crystal; space group; case; method; remark; result
α-aluminum(III) oxide; R-3c; O-O pair (O_i–O_i), charge 0; r2SCAN; such values missed their lab check, which had only other elements; "initial-state Al 2p binding-energy shift from the perfect crystal (mean over 2 atoms 1.8 Å from the defect's centre) -0.42 eV; initial-state Al 2p binding-energy shift from the perfect crystal (mean over 2 atoms 2.5 Å from the defect's centre) -0.23 eV; initial-state Al 2p binding-energy shift from the perfect crystal (mean over 2 atoms 3.2 Å from the defect's centre) -0.24 eV"
wurtzite aluminium nitride; -; B-vacancy pair (B_Al–V_Al), charge -3; r2SCAN; such values missed their lab check, which had only other elements; "initial-state Al 2p binding-energy shift from the perfect crystal (mean over 3 atoms 4.0 Å from the defect's centre, the higher in value of 2 sorts there) -0.98 eV; initial-state Al 2p binding-energy shift from the perfect crystal (mean over 2 atoms 4.1 Å from the defect's centre) -1.69 eV"
zinc-blende aluminium arsenide; F-43m; As antisite on the Al site, charge +2; r2SCAN; such values missed their lab check, which had only other elements; initial-state Al 2p binding-energy shift from the perfect crystal (mean over 11 atoms 4.1 Å from the defect's centre) 0.65 eV